Computed values

MgSiAsP (I212121)
functional: r2SCAN+rVV10
electrons' distance to the next band at their edge: 1.14 eV
holes' least distance to the next band, among the states near their edge: 0.20 eV
hole mass in the lightest direction: 0.34 mₑ
hole mass in the heaviest direction: 0.61 mₑ
distance from the holes' edge to the other spin's: 0.00 eV
holes' distance to the next band at their edge: 0.26 eV